Within r2SCAN+rVV10, the band of the rock of NH2 bonded to Si (4 modes per cell) at the reacting site before the step Ru(chd)(CO)3 → Ru(chd)(CO)2* + CO (chd = 1,3-cyclohexadiene) on β-Si3N4(0001) with 6.0 NH2 and 6.0 NH per nm² (1.5 nm² cell) (remark: less sure, as it couples to atoms that were held) is found to have a share of the assigned vibration in the band of 76 %. Within r2SCAN+rVV10, Si_2O≡Si dangling bond near the Si(001)/HfSiO₄ interface (0.7 Å into the Si from interface 1, the upper (001) face of Si against HfSiO4, total charge 0, reaction: among the atoms of Si• + HCl, a step that breaks O-Hf and O-H and forms Si-H and Si-Cl) (remark: one path at one site in one model; not checked against measurements) is found to have an energy change from the isolated neutral dangling bond and gaseous HCl to the final state of -0.53 eV. the surface reaction HCOOH_ads → HCOO_ads + H_ads on Mo(110) with 1.7 × 10¹⁴ cm⁻² of preadsorbed (CH₃)₃CN (in-plane cell area 1.75 nm²) was studied in optB88-vdW//rev-vdW-DF2 (remark: the same calculation in rev-vdW-DF2 missed its lab check on clean surfaces' barriers; any barrier to entering the layer is left out; further bonds break past the saddle), where its transition-state level on the energy profile, with the gas-phase reactant as zero equals -1.28 eV. Within rev-vdW-DF2, an ordered monolayer of the silanetriol C12H28O3Si (O-H* + R-Si(OH)3 → O-Si(OH)2R* + H2O, R = dodecyl) on α-quartz SiO2(10-10) with 7.6 vicinal silanols per nm² (molecular coverage 3.82 nm⁻², 1 per periodic cell) (remark: the silanes aren't cross-linked) is found to have a number of gauche torsions along the tails, Ng of 0 per cell, an avg. no. of bonds to substrate of 1 per molecule and a Si(molecule)–O(surface) bond length of 1.71 Å. Within r2SCAN+rVV10//rev-vdW-DF2, the dissociation of adsorbed AlH(CH₃)₂ into adsorbed Al(CH₃)₂ and H on the Cl-covered, Al-terminated Al₃Ti(110) surface (10.0 Cl nm⁻²) (in-plane cell area 1.4 nm²) (remark: this method puts whole depositions too far uphill; the surface itself rearranges; an adsorbed state may be short-lived; the layer rearranges into a lower form than its reference; the layer has a lower arrangement that the search missed; may include a further rebuilding of the surface) is found to have an energy of reaction with all species adsorbed separately of -0.60 eV. interstitial O near the a-Al₂O₃/a-In₃GaZn₂O₈ interface (3.6 Å into the amorphous Al2O3 from interface 1, bonded to 1 Al + 1 In + 1 O at charge +1, bonded to 3 Al at charge -2) was studied in HSE06 (remark: one site in one model; shallow levels aren't counted; its depth differs with its charge), where its lowest-formation-energy charge state with the Fermi level at the valence band edge of amorphous In₃GaZn₂O₈ equals 1 e and its stable charge q with the Fermi energy at the amorphous In₃GaZn₂O₈ conduction-band edge equals -2 e. Within LDA, polar orthorhombic (Pca21) Hf0.5Zr0.5O2 with Al on 6.25% of the cation sites and H on 3.12% of the anion sites (stress-free, one quasi-random Hf15Zr15Al2O62H2 cell, uniform polarization reversal with the polar and spacer layers swapping roles) (remark: not checked against measurements) is found to have an end-point energy difference of the switching path (final minus initial) at fixed dopant arrangement of 32.8 meV per formula unit and a Ps = ΔP/2 along the c axis of 49.0 μC/cm2. Vanadium at an interstitial site in NbB₂ (#191) was studied in PBEsol on r2SCAN geometries (remark: not checked against measurements; it pushes an atom of B off its site), where its V defect formation energy (reference: elemental bulk V) equals 8.14 eV. a single Ag atom adsorbed on the bare (1̄11) surface of monoclinic ZrO₂ was studied in r2SCAN+rVV10 (remark: this method missed its lab check on barriers), where its adatom migration barrier for hopping in the most favorable direction equals 0.319 eV. A Hf atom (bonded to 7 O at 2.02 to 2.32 Å; bonded to the added O; 3.0 Å into the monoclinic HfO2(001) from the electrode's outer plane) at interstitial O (1.9 Å into the monoclinic HfO2(001) from the electrode's outer plane) in a stack of Ti₃AlC–monoclinic HfO₂–Ti₃AlC junction with all three layers (001)-oriented was studied in PBEsol ΔSCF on r2SCAN geometries (remark: atoms' shifts narrowly missed their lab check; one small model of the interface; the stack's own moments are left out; without the defect, a final state screened by an electron from the metal, up to 1 eV under the poorly screened one; a final state screened by an electron from the metal, up to 1 eV under the poorly screened one; the frozen core made Hf's shifts 21% too large in test molecules), where its Hf 4f chemical shift relative to the same atom in the absence of the defect equals 0.16 eV, its initial-state contribution to the Hf 4f core-level shift relative to the same atom without the defect equals 0.01 eV and its final-state contribution to the Hf 4f core-level shift relative to the same atom without the defect equals 0.15 eV. Within transition-state theory on rev-vdW-DF2//r2SCAN+rVV10, the ligand transfer F* + SiCl4 → Cl* + SiFCl3, which hands Cl to the added Zr atom (originally bonded to 6 F; already with 1 Cl in place of as many F) on β-ZrF₄(100) with one additional formula unit of ZrF₄ (surface area of 1.54 nm² per cell) (remark: r2SCAN+rVV10 missed its lab check on barriers) is found to have a log10 r (r in s⁻¹ per free site) from the gas phase at 1 Torr, 150 °C of -4.3, a log10 r (r in s⁻¹ per free site) from the gas phase at 1 Torr, 250 °C of -3.5, a log10 r (r in s⁻¹ per free site) from the gas phase at 1 Torr, 350 °C of -2.9, a base-10 logarithm of the forward rate constant in s⁻¹ at 150 °C, with the adsorbed state as the initial state of 3.2, a base-10 logarithm of the forward rate constant in s⁻¹ at 250 °C, with the adsorbed state as the initial state of 4.8 and a base-10 logarithm of the forward rate constant in s⁻¹ at 350 °C, with the adsorbed state as the initial state of 5.8. the bilayer of one GaSe-type AlS layer on one polar α-In₂Se₃-type Ga₂S₃ layer (1×1/1×1 commensurate cells, polar layer strained to fit, polarization directed away from AlS (GaSe type), which sits on the polar layer's sixfold face) was studied in r2SCAN+rVV10 (remark: not checked against measurements), where its interlayer BE equals 15.91 meV Å⁻², its perpendicular distance between facing atomic planes of neighbouring layers equals 3.210 Å, its electrostatic potential jump across the slab, top minus bottom vacuum equals -1.575 V and its electron transfer from the polar layer to GaSe-type AlS equals -1.48 ×10¹² cm⁻². Within harmonic transition-state theory on RPBE//rev-vdW-DF2, the reaction Zr(CH3)Cp2Cl* + H* → ZrCp2Cl* + CH4* on Al-terminated D023-ZrAl3(110) is found to have a lg(k_rev/s⁻¹) at 300 °C, site-normalised, unit coverages of -4.3. the transition state of the gas-phase oxidative addition NbHCp2 + NH3 → NbH2(NH2)Cp2 (triplet channel) was studied in ωB97X-D3(BJ), where its r_N–H (breaking bond) equals 1.65 Å, its Mayer bond order of the breaking N–H bond equals 0.28, its length of the forming Nb–N bond equals 2.16 Å, its MBO of the forming Nb–N bond equals 0.55, its length of the forming Nb–H bond equals 1.82 Å and its MBO of the forming Nb–H bond equals 0.64. Within HSE06, substitutional nitrogen on the oxygen site adjacent to substitutional nitrogen on the oxygen site in theta-Al₂O₃ (most stable configuration of each charge state) (remark: the pair may not be bound; its two charges lie on unlike sites or axes; not checked against measurements) is found to have a defect level E(0/-2) − Ev, hydrostatic strain with ΔV/V₀ = -1.5% of 4.001 eV, a defect level E(0/-2) − Ev, hydrostatic strain with ΔV/V₀ = +1.5% of 3.921 eV, a thermodynamic transition level ε(0/-2) relative to the valence band maximum under -2% biaxial strain in the (001) plane of 3.879 eV, a thermodynamic transition level ε(0/-2) relative to the valence band maximum under +2% biaxial strain in the (001) plane of 4.021 eV, a Fermi level above EV at which the stable charge state changes between 0 and -2, at -1% strain under uniaxial stress along [100] of 3.926 eV and a Fermi level above EV at which the stable charge state changes between 0 and -2, at +1% strain under uniaxial stress along [100] of 3.992 eV. Within r2SCAN+rVV10, RuO₄ on hydroxylated β-Ga₂O₃(010) carrying 5.8 on-top and 5.8 bridging OH groups per square nanometre (molecular adsorption, coverage 0.73 nm⁻²) is found to have a Q_Bader(adsorbate), net of -0.09 e and a ΔE_vac on adsorption of 0.21 eV. Substitutional bromine on the oxygen site in cubic In₂O₃ (charge +2, spin 1/2, about C1 symmetry, nucleus: In with 5 O at 2.06 to 2.22 Å and 1 Br at 2.97 Å, 5.12 Å from the atom with the most spin) was studied in PBEsol on HSE06 geometries (remark: the isotropic part lacks core polarization), where its indium-115 isotropic HFC constant equals -36.1 MHz and its anisotropic ¹¹⁵In hyperfine interaction constant b (A∥ = a + 2b) equals 2.27 MHz. Within ωB97M-V/SMD//B3LYP-D4, the aqueous H₂PO₄⁻ etch step that breaks the Si-O bond of Si(OH)₃-OB(OH)₃⁻ (borosilicate glass model cluster) (microsolvated by 3 extra waters, 1 mol/L etchant, associative route) (remark: this method missed its lab check; the change with temperature is unreliable; continuum solvation is poor at so high a charge) is found to have a Gibbs free energy barrier at 80 °C (largest rise from the reactants or any preceding minimum) of 59.1 kJ mol⁻¹, a lg(k/s⁻¹) per bond from Eyring theory at 80 °C and c(etchant) = 1 mol/L of 4.1, a Gibbs free energy barrier at 160 °C (largest rise from the reactants or any preceding minimum) of 77.2 kJ mol⁻¹ and a lg(k/s⁻¹) per bond from Eyring theory at 160 °C and c(etchant) = 1 mol/L of 3.6. the reaction HfCpCl3* + SiH3* → HfCpCl2* + SiH3Cl* on Si-terminated HfSi(210) (axes b < c < a) was studied in harmonic transition-state theory on optB88-vdW//rev-vdW-DF2 (remark: the same calculation in rev-vdW-DF2 missed its lab check on barriers), where its log10 of the site-normalized forward rate constant in s⁻¹ at unit coverages, 200 °C equals 4.2, its log10 of the site-normalized forward rate constant in s⁻¹ at unit coverages, 300 °C equals 5.7, its log10 of the site-normalized forward rate constant in s⁻¹ at unit coverages, 400 °C equals 6.8 and its lg(k_rev/s⁻¹) at 300 °C, site-normalised, unit coverages equals 6.5. Within r2SCAN-D4/SMD//B3LYP-D4 with no outer waters, the aqueous conversion of [VF(OH)3(H2O)]⁻ (trigonal bipyramidal, triplet) to [VF(OH)3]⁻ (tetrahedral, triplet) (water in the balanced reaction taken as liquid) (remark: not checked against measurements) is found to have a standard Gibbs energy difference (products − reactants) at 25 °C of 24.3 kJ mol⁻¹. an unsupported 6-cation-layer (100) slab cleaved from ferroelectric o-Hf₀.₅Zr₀.₅O₂ (Pca21) (c as polar axis, alternating Hf and Zr planes, 1×2 cell, no passivation, 2 La for Hf with 1 O vacancy per cell of 51 Å², dopants in the sub-surface cation layer at the face lower in vacuum level before doping) was studied in r2SCAN+rVV10 (remark: not checked against measurements), where its mean doping-induced bond-vector change in cation layer 1 from the face with the higher pre-doping vacuum level equals 0.01 Å, its mean doping-induced bond-vector change in cation layer 2 from the face with the higher pre-doping vacuum level equals 0.02 Å, its mean doping-induced bond-vector change in cation layer 3 from the face with the higher pre-doping vacuum level equals 0.04 Å, its mean doping-induced bond-vector change in cation layer 4 from the face with the higher pre-doping vacuum level equals 0.14 Å, its mean doping-induced bond-vector change in cation layer 5 from the face with the higher pre-doping vacuum level equals 0.51 Å and its mean doping-induced bond-vector change in cation layer 6 from the face with the higher pre-doping vacuum level equals 0.60 Å. Within harmonic transition-state theory on rev-vdW-DF2, the elementary step CH₃CCH* → CH₂CCH* + H* at the Al/Ru-terminated (110) surface of RuAl (remark: this method missed its lab check on barriers) is found to have a 200 °C forward rate constant, log10(k/s⁻¹) of 4.9, a 300 °C forward rate constant, log10(k/s⁻¹) of 6.4, a 400 °C forward rate constant, log10(k/s⁻¹) of 7.4, a lg(k_rev/s⁻¹) at 300 °C, site-normalised, unit coverages of 8.1 and a log10 of the reaction probability per incident gas molecule at 300 °C of 0.0. Within binary-encounter-Bethe (BEB) theory on G0W0 levels//ωB97X-D3(BJ), gaseous YCl3(C2H4) (name: trichloro(ethylene)yttrium) (remark: not checked against measurements) is found to have a total electron-impact ionization cross section Q_ion(100 eV) of 19.0 Å², a total electron-impact ionization cross section Q_ion(200 eV) of 14.7 Å², a total electron-impact ionization cross section Q_ion(500 eV) of 8.44 Å² and a total electron-impact ionization cross section Q_ion(1000 eV) of 5.07 Å². V_Al migration in Al (#225) (host-atom diffusion) was studied in PBEsol on r2SCAN geometries, where its diffusion activation energy at the equilibrium vacancy concentration equals 1.33 eV.